{"compound": "CsCu2PaSe4", "space_group": "Amm2, orthorhombic", "method": "r²SCAN", "remark": "the magnetic order is undecided", "largest atomic magnetic moment [μB]": 0.08, "volume magnetization μ0M [T]": 0.00, "spin polarization ratio at the Fermi energy (absolute value) [%]": 67, "lowest energy among non-FM spin configurations, referenced to FM [meV per magnetic atom]": 1.2}
{"compound": "AlCrV2O6", "space_group": "R3, rhombohedral", "method": "HSE", "remark": "the magnetic order is undecided", "largest atomic magnetic moment [μB]": 2.48, "volume magnetization μ0M [T]": 0.36, "lowest energy among non-FM spin configurations, referenced to FM [meV per magnetic atom]": -30}
{"compound": "Ta4Co2C", "space_group": "Fd-3m", "method": "r²SCAN", "largest atomic magnetic moment [μB]": 1.39, "volume magnetization μ0M [T]": 0.39, "spin polarization ratio at the Fermi energy (absolute value) [%]": 16, "lowest energy among non-FM spin configurations, referenced to FM [meV per magnetic atom]": 28}
{"compound": "NbO2", "space_group": "P21/c, monoclinic", "method": "r²SCAN", "largest atomic magnetic moment [μB]": 0.33, "volume magnetization μ0M [T]": 0.00, "spin polarization ratio at the Fermi energy (absolute value) [%]": 0.00, "lowest energy among non-FM spin configurations, referenced to FM [meV per magnetic atom]": -33.6}
{"compound": "Co6Pt18BP3", "space_group": "P4/mmm", "method": "r²SCAN", "largest atomic magnetic moment [μB]": 2.41, "volume magnetization μ0M [T]": 0.49, "spin polarization ratio at the Fermi energy (absolute value) [%]": 13, "lowest energy among non-FM spin configurations, referenced to FM [meV per magnetic atom]": 29}
{"compound": "Co2CuTe", "space_group": "P4mm, tetragonal", "method": "r²SCAN", "remark": "the magnetic order is undecided", "largest atomic magnetic moment [μB]": 1.97, "volume magnetization μ0M [T]": 0.00, "spin polarization ratio at the Fermi energy (absolute value) [%]": 0.00, "lowest energy among non-FM spin configurations, referenced to FM [meV per magnetic atom]": -1}
{"compound": "Mn3NiN antiperovskite", "method": "r²SCAN", "largest atomic magnetic moment [μB]": 3.08, "volume magnetization μ0M [T]": 0.00, "spin polarization ratio at the Fermi energy (absolute value) [%]": 0.00, "lowest energy among non-FM spin configurations, referenced to FM [meV per magnetic atom]": -42}
{"compound": "V3Pd22In7", "space_group": "Fmmm, orthorhombic", "method": "r²SCAN", "largest atomic magnetic moment [μB]": 1.59, "volume magnetization μ0M [T]": 0.01, "spin polarization ratio at the Fermi energy (absolute value) [%]": 1}
{"compound": "GdBi10CrGe12Te36", "space_group": "C2, monoclinic", "method": "r²SCAN+rVV10", "remark": "the magnetic order is undecided", "largest atomic magnetic moment [μB]": 7.05, "volume magnetization μ0M [T]": 0.06, "lowest energy among non-FM spin configurations, referenced to FM [meV per magnetic atom]": 0.0}
{"compound": "Ca2AlZr3N4", "space_group": "P63/mmc, hexagonal", "method": "r²SCAN", "remark": "the magnetic order is undecided", "largest atomic magnetic moment [μB]": 0.12, "volume magnetization μ0M [T]": 0.03, "spin polarization ratio at the Fermi energy (absolute value) [%]": 0.00}
{"compound": "Zn16ReP7N24", "space_group": "Pm, monoclinic", "method": "r²SCANh", "largest atomic magnetic moment [μB]": 0.71, "volume magnetization μ0M [T]": 0.05}
{"compound": "Na2Yb9Sn3O4", "space_group": "Cmmm", "method": "r²SCAN+rVV10", "remark": "the magnetic order is undecided", "largest atomic magnetic moment [μB]": 0.10, "volume magnetization μ0M [T]": 0.01, "spin polarization ratio at the Fermi energy (absolute value) [%]": 52, "lowest energy among non-FM spin configurations, referenced to FM [meV per magnetic atom]": 0.0}